* LaAlSe2 (Pm): r²SCAN splitting of the top two valence bands 2.68 eV
* IO6Rb2Y (#166): r²SCAN splitting of the top two valence bands 0.38 eV
* As3Ca3Y (#198): r²SCAN splitting of the top two valence bands 0.00 eV
* Ag8GeS6 (#31): r²SCAN splitting of the top two valence bands 0.04 eV
* ordered RbI0.75Cl0.25 (#65): r²SCAN+rVV10 splitting of the top two valence bands 0.03 eV
* ordered NbSI0.5Cl0.5 (#44): r²SCAN splitting of the top two valence bands 0.48 eV
* C10H8ClCuN2S (P-1): r²SCAN+rVV10 splitting of the top two valence bands 0.00 eV
* BrCl2ORb5 (#71): r²SCAN+rVV10 splitting of the top two valence bands 0.64 eV
* AuCuK4Sb2 (#12): r²SCAN+rVV10 splitting of the top two valence bands 0.42 eV
* CoGaMnTa (#216): r²SCAN splitting of the top two valence bands 0.00 eV
* Al2CaO6Si (#5): r²SCAN splitting of the top two valence bands 0.41 eV
* C19H20INO3 (#1): r²SCAN+rVV10 splitting of the top two valence bands 0.59 eV
* C16H20FeLiN (#2): r²SCAN+rVV10 splitting of the top two valence bands 0.06 eV
* FeNb2PdSn2 (#122): r²SCAN splitting of the top two valence bands 0.00 eV
* Cs2ZrI5Br (I4mm): r²SCAN+rVV10 splitting of the top two valence bands 0.00 eV
* rubidium hexachloroplumbate (#225): r²SCAN+rVV10 splitting of the top two valence bands 0.00 eV